DFT results

| Crystal | Space group | Functional | Formation energy from the elements [eV atom⁻¹] |
|---|---|---|---|
| TmPdSn | P-62m | DFT (r2SCAN) | -1.0 |